We ran r²SCAN+rVV10 on a shorted capacitor of tetragonal (P4mm) BaTiO3 (001) between Rh-ended RhAl(001) electrodes (16 cation planes thick, ending in TiO2 below and BaO above, CsCl-type RhAl strained to fit the film, abrupt single-domain model, polarized toward the top interface, reached by spontaneous reversal from the opposite polarity, at the interface that the polarization points toward) (remark: not checked against measurements; the electrode is strained by up to 5.7%) and found that its areal density of contacts between barium in the film and rhodium in the electrode is 31.8 per nm², its shortest Ba(film)–Rh(electrode) distance is 3.05 angstrom and its average Ba(film)–Rh(electrode) contact distance is 3.89 angstrom.